Fm-3m KCl(100) on F-43m SiC(110), fit 2; r2SCAN+rVV10 with HSE06 band edges; band offset VBM(film) − VBM(substrate): -2.87 eV; band offset CBM(film) − CBM(substrate): 1.50 eV
CaTiO₃ (010) (Pnma)/TiO₂ (112) (I4₁/amd) interface, fit 2; r2SCAN+rVV10; work of separation (WoS): 1.40 J/m^2; shortest distance across the interface: 1.92 Å; potential step due to the interface dipole: -0.590 eV
Bi₂Al₄O₉ (001) (Pbam) with a ZnS (110) (F4̄3m) overlayer; r2SCAN+rVV10 with HSE06 band edges; band offset VBM(film) − VBM(substrate): 0.990 eV; band offset CBM(film) − CBM(substrate): 0.534 eV
InP (110) (F4̄3m)/SnSe (100) (Pnma) interface; r2SCAN+rVV10; work of separation (WoS): 0.438 J/m^2; shortest distance across the interface: 2.67 Å; potential step due to the interface dipole: 0.726 eV
Y₃TaO₇ (100) (C222₁) with a ScTaO₄ (110) (P2/c) overlayer; r2SCAN+rVV10 with HSE06 band edges; band offset VBM(film) − VBM(substrate): -1.02 eV; band offset CBM(film) − CBM(substrate): -0.289 eV
RbO (013) (Immm) with an Al₂O₃ (112̄3) (R3̄c) overlayer, fit 3; r2SCAN+rVV10 with HSE06 band edges; band offset VBM(film) − VBM(substrate): -3.04 eV; band offset CBM(film) − CBM(substrate): 1.66 eV
Co₂MnSn (100) (Fm3̄m)/ZrCl₂ (0001) (R3m) interface; r2SCAN+rVV10 (remark: this method failed a lab check: work of separation); work of separation (WoS): 0.591 J/m^2
Y₅Si₃ (101̄0) (P6₃/mcm)/BaSnO₃ (100) (Pm3̄m) interface; r2SCAN+rVV10 (remark: this method failed a lab check: work of separation); work of separation (WoS): 3.73 J/m^2